Relaxed structures from a DFT study of Sn on Al's site at the threading edge (a-type) dislocation in AlN (P63mc)

They can include metastable forms and reference structures, such as a clean host or a free molecule. Learned potentials proposed many of the starting structures, and made any amorphous part.

The defect in the dipole's cell (Al339N340Sn, charge +1), relaxed in r2SCAN:
680
Lattice="26.4386 0 -0.0002 1.6211 26.9622 -0.0001 0 0 9.9566" pbc="T T T"
Al 23.538 18.917 0.015
Al 21.005 18.96 0.046
Al 18.09 19.329 0.006
Al 26.325 19.282 0.002
Al 24.017 21.837 0.002
Al 16.929 22.14 0.002
N 8.994 9.055 1.818
N 22.226 16.19 1.845
N 18.901 0.204 1.899
N 22.172 0.158 1.899
N 25.464 0.238 1.898
N 2.353 0.404 1.896
N 15.583 0.373 1.897
N 5.678 0.578 1.897
N 12.266 0.562 1.898
N 8.973 0.654 1.899
N 20.558 2.823 1.893
N 23.795 2.826 1.893
N 0.625 2.918 1.895
N 17.308 2.908 1.895
N 3.941 3.084 1.896
N 14.007 3.081 1.896
N 7.303 3.292 1.899
N 10.654 3.294 1.899
N 19 5.519 1.891
N 22.183 5.474 1.889
N 25.372 5.51 1.89
N 2.157 5.628 1.895
N 15.793 5.644 1.896
N 5.45 5.844 1.903
N 12.51 5.863 1.903
N 8.989 6.241 1.93
N 20.662 8.183 1.882
N 23.728 8.171 1.881
N 17.62 8.29 1.882
N 26.784 8.258 1.881
N 3.345 8.445 1.878
N 14.636 8.479 1.878
N 6.222 8.733 1.854
N 11.768 8.757 1.853
N 22.203 10.868 1.874
N 25.191 10.917 1.874
N 19.223 10.957 1.876
N 1.699 11.103 1.876
N 16.289 11.159 1.878
N 4.602 11.356 1.87
N 13.387 11.389 1.87
N 7.496 11.612 1.855
N 10.49 11.622 1.855
N 20.736 13.603 1.868
N 23.69 13.564 1.866
N 17.835 13.843 1.879
N 26.606 13.758 1.874
N 3.072 14.01 1.876
N 14.919 14.056 1.876
N 5.998 14.227 1.869
N 11.989 14.247 1.869
N 8.993 14.307 1.867
N 25.094 16.388 1.869
N 19.375 16.516 1.881
N 1.539 16.668 1.88
N 16.457 16.731 1.88
N 4.481 16.869 1.877
N 13.505 16.9 1.877
N 7.48 16.977 1.875
N 10.503 16.986 1.875
N 23.572 18.999 1.853
N 21.009 19.159 1.882
N 26.352 19.311 1.88
N 18.096 19.389 1.884
N 2.869 19.501 1.881
N 15.106 19.546 1.883
N 5.907 19.621 1.881
N 12.059 19.645 1.882
N 8.983 19.671 1.881
N 23.982 21.779 1.906
N 27.348 22.027 1.897
N 16.945 22.119 1.899
N 4.162 22.197 1.892
N 7.37 22.298 1.89
N 10.556 22.321 1.889
N 13.739 22.26 1.891
N 22.139 24.441 1.909
N 25.481 24.507 1.905
N 18.781 24.635 1.904
N 2.391 24.699 1.898
N 15.468 24.82 1.897
N 5.695 24.863 1.895
N 12.203 24.941 1.895
N 8.959 24.956 1.894
N 20.198 21.923 1.991
Al 18.92 2.02 2.473
Al 22.176 1.972 2.474
Al 25.446 2.043 2.474
Al 2.315 2.199 2.475
Al 15.623 2.178 2.473
Al 5.651 2.382 2.475
Al 12.297 2.373 2.474
Al 8.977 2.471 2.474
Al 20.582 4.625 2.475
Al 23.784 4.625 2.475
Al 0.57 4.713 2.476
Al 17.37 4.71 2.475
Al 3.841 4.873 2.479
Al 14.11 4.876 2.477
Al 7.197 5.083 2.499
Al 10.754 5.091 2.495
Al 19.106 7.316 2.479
Al 22.192 7.269 2.478
Al 25.285 7.304 2.479
Al 1.915 7.42 2.481
Al 16.054 7.439 2.481
Al 4.914 7.611 2.483
Al 13.07 7.63 2.482
Al 7.744 7.919 2.488
Al 10.255 7.934 2.49
Al 20.689 9.971 2.478
Al 23.712 9.957 2.478
Al 26.72 10.049 2.479
Al 17.696 10.085 2.479
Al 3.235 10.241 2.477
Al 14.756 10.28 2.476
Al 6.135 10.509 2.471
Al 11.859 10.532 2.471
Al 8.996 10.754 2.469
Al 22.204 12.64 2.478
Al 19.224 12.738 2.479
Al 25.198 12.692 2.478
Al 1.694 12.894 2.476
Al 16.308 12.957 2.476
Al 4.601 13.143 2.474
Al 13.395 13.176 2.474
Al 7.514 13.362 2.475
Al 10.477 13.372 2.475
Al 23.71 15.314 2.48
Al 20.721 15.36 2.48
Al 26.618 15.538 2.479
Al 17.844 15.638 2.48
Al 3.074 15.801 2.477
Al 14.926 15.847 2.476
Al 6.009 16 2.476
Al 11.98 16.02 2.476
Al 8.993 16.076 2.476
Al 22.235 17.896 2.478
Al 25.055 18.151 2.482
Al 19.474 18.316 2.487
Al 1.459 18.459 2.481
Al 16.543 18.522 2.479
Al 4.425 18.653 2.477
Al 13.55 18.684 2.476
Al 7.458 18.756 2.475
Al 10.512 18.766 2.475
Al 22.556 20.507 2.473
Al 25.806 21.04 2.469
Al 18.496 21.15 2.471
Al 2.602 21.27 2.471
Al 15.287 21.327 2.469
Al 5.798 21.402 2.472
Al 12.125 21.43 2.472
Al 8.968 21.455 2.473
Al 23.838 23.6 2.476
Al 20.407 23.711 2.487
Al 27.214 23.812 2.474
Al 17.068 23.914 2.47
Al 4.085 23.982 2.473
Al 7.346 24.088 2.473
Al 10.574 24.113 2.473
Al 13.801 24.053 2.473
Al 22.151 26.285 2.474
Al 25.456 26.326 2.474
Al 18.825 26.445 2.468
Al 2.348 26.493 2.474
Al 15.505 26.624 2.472
Al 5.67 26.659 2.473
Al 12.22 26.745 2.472
Al 8.958 26.757 2.473
N 7.712 7.83 4.341
N 10.286 7.838 4.341
N 8.997 10.724 4.327
N 22.228 17.853 4.331
N 18.918 2.034 4.385
N 22.175 1.986 4.384
N 25.446 2.065 4.384
N 2.316 2.227 4.385
N 15.622 2.202 4.384
N 5.656 2.409 4.389
N 12.295 2.396 4.389
N 8.978 2.493 4.39
N 20.583 4.634 4.379
N 23.782 4.638 4.378
N 0.565 4.729 4.38
N 17.375 4.722 4.38
N 3.837 4.894 4.384
N 14.116 4.894 4.384
N 7.216 5.117 4.392
N 10.744 5.12 4.392
N 19.111 7.314 4.37
N 22.192 7.27 4.371
N 25.28 7.304 4.37
N 1.901 7.413 4.368
N 16.07 7.428 4.368
N 4.884 7.586 4.361
N 13.104 7.603 4.362
N 20.686 9.963 4.366
N 23.713 9.951 4.366
N 26.725 10.037 4.365
N 17.69 10.069 4.366
N 3.241 10.222 4.364
N 14.753 10.259 4.365
N 6.14 10.481 4.353
N 11.856 10.503 4.352
N 22.202 12.63 4.361
N 19.21 12.72 4.363
N 25.209 12.677 4.361
N 1.708 12.876 4.364
N 16.297 12.938 4.367
N 4.615 13.123 4.362
N 13.384 13.156 4.362
N 7.523 13.342 4.351
N 10.471 13.352 4.35
N 20.706 15.338 4.355
N 23.716 15.294 4.352
N 26.627 15.521 4.363
N 17.838 15.622 4.369
N 3.082 15.783 4.367
N 14.92 15.831 4.367
N 6.016 15.987 4.362
N 11.975 16.007 4.362
N 8.994 16.065 4.36
N 25.043 18.13 4.352
N 19.475 18.298 4.369
N 1.446 18.444 4.371
N 16.551 18.512 4.372
N 4.419 18.646 4.371
N 13.554 18.677 4.372
N 7.456 18.754 4.37
N 10.513 18.763 4.37
N 22.547 20.559 4.414
N 25.771 21.052 4.402
N 18.485 21.159 4.398
N 2.584 21.28 4.389
N 15.293 21.333 4.381
N 5.791 21.413 4.381
N 12.13 21.437 4.379
N 8.968 21.464 4.378
N 23.831 23.612 4.399
N 20.397 23.737 4.407
N 27.207 23.834 4.39
N 17.068 23.935 4.389
N 4.082 24.005 4.386
N 7.347 24.107 4.383
N 10.576 24.129 4.382
N 13.804 24.069 4.385
N 22.147 26.291 4.391
N 25.454 26.345 4.389
N 2.347 26.521 4.386
N 18.821 26.474 4.382
N 15.504 26.648 4.387
N 5.672 26.686 4.386
N 8.961 26.779 4.386
N 12.22 26.766 4.386
Al 5.438 5.854 4.939
Al 12.522 5.871 4.937
Al 8.989 6.299 4.859
Al 8.995 8.996 4.939
Al 18.896 0.237 4.962
Al 22.176 0.187 4.961
Al 25.472 0.272 4.962
Al 2.358 0.438 4.963
Al 15.571 0.413 4.962
Al 5.681 0.605 4.961
Al 12.258 0.591 4.961
Al 8.971 0.677 4.96
Al 20.559 2.846 4.961
Al 23.798 2.849 4.961
Al 0.628 2.945 4.96
Al 17.306 2.935 4.96
Al 3.942 3.113 4.958
Al 14.004 3.11 4.958
Al 7.303 3.321 4.952
Al 10.652 3.322 4.952
Al 19.005 5.531 4.959
Al 22.184 5.486 4.961
Al 25.37 5.523 4.959
Al 2.148 5.642 4.955
Al 15.802 5.655 4.954
Al 20.663 8.18 4.964
Al 23.728 8.169 4.964
Al 17.622 8.281 4.964
Al 26.783 8.253 4.964
Al 3.34 8.43 4.963
Al 14.642 8.461 4.963
Al 6.227 8.698 4.954
Al 11.764 8.72 4.953
Al 19.214 10.94 4.967
Al 22.203 10.856 4.968
Al 25.2 10.902 4.967
Al 1.711 11.084 4.965
Al 16.279 11.136 4.964
Al 4.617 11.332 4.962
Al 13.373 11.363 4.962
Al 7.509 11.581 4.959
Al 10.479 11.591 4.959
Al 23.698 13.542 4.97
Al 20.725 13.578 4.97
Al 26.623 13.735 4.967
Al 17.819 13.816 4.965
Al 3.091 13.985 4.965
Al 14.902 14.031 4.965
Al 6.014 14.205 4.963
Al 11.975 14.224 4.963
Al 8.994 14.289 4.961
Al 22.223 16.155 4.971
Al 25.102 16.359 4.97
Al 19.369 16.481 4.968
Al 1.551 16.643 4.969
Al 16.445 16.706 4.969
Al 4.491 16.852 4.968
Al 13.495 16.881 4.968
Al 7.483 16.965 4.966
Al 10.499 16.974 4.965
Al 23.54 18.948 4.978
Al 21.04 19.075 4.988
Al 26.329 19.284 4.979
Al 18.102 19.36 4.98
Al 2.858 19.489 4.974
Al 15.105 19.534 4.972
Al 5.903 19.618 4.969
Al 12.056 19.641 4.968
Al 8.981 19.67 4.967
Al 23.995 21.793 4.974
Al 27.348 22.045 4.973
Al 16.905 22.145 4.973
Al 4.161 22.213 4.969
Al 7.37 22.311 4.966
Al 10.554 22.332 4.966
Al 13.73 22.272 4.967
Al 22.152 24.474 4.965
Al 25.493 24.541 4.966
Al 2.397 24.73 4.966
Al 18.741 24.698 4.97
Al 5.698 24.889 4.965
Al 15.452 24.851 4.967
Al 8.959 24.976 4.963
Al 12.197 24.962 4.964
Al 19.996 22.057 5.079
N 6.222 8.733 6.833
N 11.768 8.758 6.832
N 8.994 9.055 6.796
N 4.602 11.356 6.848
N 13.386 11.389 6.848
N 7.496 11.612 6.833
N 10.49 11.622 6.833
N 20.736 13.603 6.847
N 23.689 13.565 6.845
N 5.998 14.227 6.848
N 11.989 14.246 6.847
N 8.993 14.307 6.845
N 22.224 16.191 6.828
N 25.093 16.389 6.848
N 23.569 19.01 6.85
N 18.898 0.205 6.878
N 22.173 0.16 6.875
N 25.464 0.239 6.876
N 2.352 0.404 6.875
N 15.58 0.379 6.876
N 5.678 0.578 6.876
N 12.264 0.564 6.877
N 8.973 0.655 6.877
N 20.558 2.824 6.871
N 23.795 2.826 6.871
N 0.625 2.918 6.873
N 17.308 2.909 6.873
N 3.941 3.084 6.874
N 14.006 3.083 6.875
N 7.302 3.292 6.877
N 10.654 3.295 6.878
N 19 5.52 6.869
N 22.183 5.474 6.867
N 25.372 5.51 6.869
N 2.157 5.629 6.873
N 15.792 5.644 6.874
N 5.45 5.844 6.881
N 12.509 5.863 6.882
N 8.989 6.241 6.908
N 20.662 8.183 6.86
N 23.728 8.171 6.86
N 17.62 8.29 6.86
N 26.784 8.258 6.859
N 3.345 8.445 6.856
N 14.636 8.479 6.856
N 22.203 10.869 6.853
N 25.191 10.917 6.853
N 19.223 10.957 6.854
N 1.699 11.104 6.854
N 16.29 11.159 6.856
N 17.835 13.843 6.856
N 26.605 13.759 6.853
N 3.072 14.01 6.854
N 14.919 14.055 6.854
N 19.376 16.519 6.857
N 1.539 16.668 6.858
N 16.454 16.73 6.857
N 4.481 16.87 6.855
N 13.504 16.9 6.855
N 7.48 16.977 6.853
N 10.502 16.986 6.853
N 21.003 19.183 6.851
N 26.349 19.31 6.86
N 18.084 19.383 6.854
N 2.867 19.501 6.86
N 15.101 19.547 6.862
N 5.906 19.621 6.86
N 12.057 19.645 6.86
N 8.982 19.671 6.859
N 23.971 21.782 6.895
N 20.124 21.96 6.895
N 27.342 22.025 6.881
N 16.921 22.126 6.872
N 4.16 22.196 6.872
N 7.369 22.298 6.868
N 10.555 22.321 6.868
N 13.734 22.261 6.87
N 22.142 24.448 6.877
N 25.48 24.508 6.883
N 2.39 24.698 6.877
N 18.762 24.656 6.876
N 15.463 24.824 6.877
N 5.694 24.863 6.873
N 12.202 24.942 6.874
N 8.958 24.956 6.873
Al 22.482 20.52 7.344
Al 6.135 10.509 7.45
Al 11.859 10.532 7.45
Al 8.996 10.754 7.448
Al 22.228 17.907 7.432
Al 19.473 18.322 7.444
Al 25.784 21.039 7.433
Al 18.469 21.147 7.411
Al 2.598 21.27 7.448
Al 23.834 23.604 7.439
Al 20.402 23.735 7.4
Al 27.212 23.812 7.45
Al 17.063 23.917 7.448
Al 22.154 26.288 7.443
Al 25.456 26.327 7.448
Al 18.919 2.021 7.451
Al 22.177 1.974 7.45
Al 25.446 2.044 7.452
Al 2.315 2.199 7.453
Al 15.622 2.181 7.452
Al 5.651 2.382 7.453
Al 12.297 2.374 7.452
Al 8.977 2.471 7.452
Al 20.582 4.625 7.453
Al 23.784 4.626 7.453
Al 0.57 4.713 7.454
Al 17.37 4.711 7.454
Al 3.841 4.873 7.457
Al 14.109 4.878 7.456
Al 7.197 5.083 7.477
Al 10.754 5.092 7.474
Al 19.106 7.317 7.457
Al 22.192 7.269 7.456
Al 25.285 7.304 7.457
Al 1.915 7.42 7.459
Al 16.054 7.439 7.459
Al 4.914 7.611 7.461
Al 13.07 7.631 7.46
Al 7.744 7.919 7.466
Al 10.254 7.933 7.468
Al 20.689 9.971 7.457
Al 23.712 9.957 7.456
Al 26.72 10.049 7.457
Al 17.695 10.085 7.457
Al 3.235 10.241 7.455
Al 14.756 10.28 7.454
Al 22.204 12.641 7.455
Al 19.223 12.738 7.456
Al 25.198 12.692 7.456
Al 1.694 12.895 7.454
Al 16.308 12.957 7.453
Al 4.601 13.143 7.452
Al 13.394 13.176 7.452
Al 7.514 13.362 7.453
Al 10.476 13.372 7.453
Al 23.709 15.315 7.456
Al 20.719 15.362 7.455
Al 26.617 15.539 7.455
Al 17.844 15.639 7.453
Al 3.073 15.801 7.455
Al 14.925 15.846 7.454
Al 6.009 16 7.455
Al 11.98 16.019 7.454
Al 8.993 16.076 7.454
Al 25.047 18.153 7.456
Al 1.456 18.46 7.458
Al 16.538 18.519 7.454
Al 4.423 18.653 7.455
Al 13.548 18.683 7.454
Al 7.457 18.756 7.453
Al 10.511 18.766 7.453
Al 15.28 21.328 7.451
Al 5.797 21.402 7.45
Al 12.122 21.43 7.451
Al 8.967 21.455 7.451
Al 4.084 23.982 7.451
Al 7.346 24.088 7.451
Al 10.573 24.113 7.451
Al 13.799 24.054 7.451
Al 2.347 26.493 7.452
Al 18.82 26.452 7.452
Al 15.503 26.626 7.451
Al 5.669 26.659 7.451
Al 12.219 26.746 7.451
Al 8.958 26.757 7.451
N 19.111 7.314 9.349
N 22.192 7.271 9.349
N 25.28 7.305 9.348
N 1.902 7.413 9.346
N 16.069 7.428 9.347
N 4.884 7.586 9.34
N 13.104 7.602 9.34
N 7.712 7.83 9.319
N 10.285 7.838 9.319
N 20.686 9.963 9.344
N 23.713 9.951 9.344
N 26.725 10.037 9.343
N 17.69 10.069 9.344
N 3.241 10.223 9.342
N 14.752 10.258 9.343
N 6.14 10.481 9.331
N 11.856 10.502 9.331
N 8.997 10.724 9.305
N 22.202 12.63 9.339
N 19.209 12.719 9.341
N 25.21 12.677 9.339
N 1.709 12.876 9.343
N 16.293 12.934 9.344
N 4.615 13.123 9.34
N 13.382 13.154 9.34
N 7.523 13.342 9.329
N 10.47 13.352 9.329
N 20.707 15.337 9.333
N 23.719 15.293 9.329
N 26.628 15.522 9.34
N 17.828 15.609 9.344
N 3.082 15.784 9.345
N 14.915 15.827 9.345
N 6.016 15.987 9.34
N 11.974 16.006 9.34
N 8.993 16.065 9.338
N 22.238 17.855 9.294
N 25.039 18.13 9.33
N 19.455 18.262 9.337
N 1.441 18.445 9.349
N 4.417 18.646 9.35
N 13.552 18.677 9.35
N 7.455 18.754 9.348
N 10.512 18.764 9.348
N 18.465 21.104 9.333
N 20.455 23.812 9.33
N 18.917 2.037 9.362
N 22.178 1.995 9.361
N 25.447 2.067 9.362
N 2.316 2.227 9.363
N 15.624 2.199 9.364
N 5.656 2.409 9.368
N 12.296 2.395 9.368
N 8.978 2.493 9.368
N 20.583 4.636 9.357
N 23.784 4.64 9.356
N 0.566 4.73 9.358
N 17.374 4.722 9.359
N 3.837 4.895 9.363
N 14.116 4.893 9.363
N 7.217 5.117 9.37
N 10.744 5.119 9.37
N 16.541 18.5 9.351
N 22.32 20.675 9.357
N 25.738 21.049 9.377
N 2.577 21.279 9.366
N 15.306 21.332 9.365
N 5.789 21.412 9.359
N 12.132 21.437 9.358
N 8.968 21.464 9.357
N 23.834 23.632 9.375
N 27.205 23.834 9.368
N 17.082 23.926 9.369
N 4.081 24.004 9.364
N 7.347 24.107 9.361
N 10.577 24.129 9.361
N 13.808 24.068 9.363
N 22.159 26.318 9.366
N 25.457 26.353 9.366
N 2.347 26.522 9.364
N 18.827 26.463 9.368
N 15.507 26.644 9.366
N 5.672 26.686 9.365
N 8.961 26.779 9.364
N 12.221 26.765 9.365
Al 8.989 6.298 9.837
Al 18.897 0.242 9.94
Al 22.184 0.201 9.941
Al 25.475 0.276 9.941
Al 2.358 0.438 9.941
Al 15.574 0.408 9.941
Al 5.681 0.605 9.939
Al 12.259 0.588 9.939
Al 8.972 0.677 9.938
Al 20.559 2.848 9.939
Al 0.629 2.947 9.939
Al 17.306 2.935 9.938
Al 23.8 2.854 9.939
Al 3.942 3.113 9.937
Al 14.005 3.108 9.936
Al 7.303 3.321 9.93
Al 10.652 3.321 9.93
Al 19.005 5.531 9.938
Al 22.184 5.487 9.939
Al 25.37 5.524 9.938
Al 2.149 5.642 9.934
Al 15.802 5.655 9.933
Al 5.439 5.854 9.917
Al 12.522 5.87 9.915
Al 20.663 8.18 9.942
Al 23.729 8.169 9.942
Al 17.622 8.281 9.942
Al 26.783 8.253 9.942
Al 3.34 8.431 9.942
Al 14.641 8.461 9.941
Al 6.227 8.698 9.932
Al 11.763 8.719 9.932
Al 8.995 8.996 9.917
Al 19.214 10.939 9.945
Al 22.203 10.855 9.946
Al 25.2 10.902 9.946
Al 1.712 11.084 9.943
Al 16.277 11.134 9.942
Al 4.617 11.332 9.94
Al 13.373 11.362 9.94
Al 7.509 11.581 9.937
Al 10.479 11.591 9.937
Al 23.699 13.54 9.949
Al 20.725 13.575 9.948
Al 26.624 13.734 9.945
Al 17.815 13.808 9.944
Al 3.091 13.986 9.943
Al 14.9 14.028 9.943
Al 6.014 14.205 9.942
Al 11.974 14.224 9.942
Al 8.993 14.29 9.94
Al 22.227 16.148 9.946
Al 25.104 16.354 9.95
Al 19.355 16.455 9.949
Al 1.552 16.644 9.947
Al 16.439 16.697 9.948
Al 4.491 16.852 9.946
Al 13.493 16.881 9.946
Al 7.483 16.965 9.944
Al 10.498 16.974 9.944
Al 5.903 19.618 9.948
Al 12.056 19.641 9.947
Al 8.98 19.67 9.945
Sn 20.391 21.833 9.914
Al 27.344 22.047 9.949
Al 4.159 22.212 9.946
Al 7.369 22.311 9.944
Al 10.555 22.332 9.944
Al 13.736 22.271 9.946
Al 22.184 24.524 9.95
Al 25.501 24.554 9.945
Al 2.398 24.731 9.945
Al 15.459 24.847 9.944
Al 5.698 24.889 9.943
Al 8.959 24.976 9.942
Al 12.199 24.961 9.942
Al 2.856 19.488 9.952
Al 15.104 19.532 9.951
Al 18.757 24.678 9.955
